{"compound": "TiMoC₂", "space_group": "R3̄m, No. 166", "method": "r²SCAN", "net magnetic moment μ [μB/atom]": 0.0}
{"compound": "SrAl₂Sb₂O₇", "space_group": "R32, No. 155", "method": "G₀W₀@r2SCAN", "one-shot GW band gap [eV]": 5.56}
{"compound": "Mg₁₈Zn₈TiO₂₇", "space_group": "R3̄m, No. 166", "method": "r²SCAN", "bulk modulus [GPa]": 169}
{"compound": "BiSb₂", "space_group": "P3̄m1, No. 164", "method": "r2SCAN+rVV10", "cell volume per atom [A^3/atom]": 32}